First-principles data

When substitutional Pd on the Ti site in amorphous Ti₄₂C₁₇N₄₁ (mean over sites) is calculated with RPBE on r²SCAN geometries (remark: not checked against measurements; a learned potential made the glass; some hops end in hardly any well; some hops differ from the host atom's; only 1 site gave a value; sites were chosen for an easy hop of the host's atom), the activation energy of the vacancy hop relative to Ti's own (barrier difference less binding) is -0.56 eV.